formula; case; theory; remark; result
decomposition step of surface-bound cyclic C(CH2CH3)(O)CHCHCHCH to cyclic C(CH2CH3)(O)CCHCHCH plus adsorbed H on Ru(10-15); -; harmonic transition-state theory on rev-vdW-DF2; this method missed its lab check on barriers; "lg(k_fwd/s⁻¹) at 200 °C 9.2; lg(k_fwd/s⁻¹) at 300 °C 9.8; lg(k_fwd/s⁻¹) at 400 °C 10.3; log10(k_rev/s⁻¹) at 300 °C, per site at unit coverages 7.3"
reaction MoCp(CO)2(NO)* → MoCp(CO)(NO)* + CO* on Mo(110) precovered with 1.7 (Cp) per nm²; 1.75 nm² cell; harmonic transition-state theory on rev-vdW-DF2; "this method missed its lab check on clean surfaces' barriers; an adsorbed state may be short-lived; it may split as it lands; may be too fast, as any rise to the separated fragments isn't counted"; "lg(k_fwd/s⁻¹) at 200 °C 7.9; lg(k_fwd/s⁻¹) at 300 °C 8.8; lg(k_fwd/s⁻¹) at 400 °C 9.5"